First-principles data

DFT (PBE) predicts that PtCoAl (P3m1) has a density of 11.44 g/cm³, a mean distance to the nearest neighbour of 2.507 Å, a lattice constant a of 2.775 Å, a lattice constant c of 6.114 Å and a mean distance from the Co site to its 12 nearest neighbours of 2.676 Å.

DFT-LDA predicts that rhombohedral Al2NP (R3m, rhombohedral) has a shear modulus (Hill average) of 50.24 GPa, a Young's modulus (Hill average) of 131.9 GPa, an elastic constant C11 of 176.3 GPa, an elastic constant C12 of 81.09 GPa, an elastic constant C13 of 68.39 GPa and an elastic constant C33 of 281.0 GPa.